Fe4Ti3Si in Im-3m; MS2; electronic density of states near the Fermi level (within about 0.2 eV) 0.092 states/eV per atom
TiSn3S4Te4 in C2, +1.5% biaxial strain in the (100) plane; DFT (PBEsol); mean atomic volume 27.0 Å³ per atom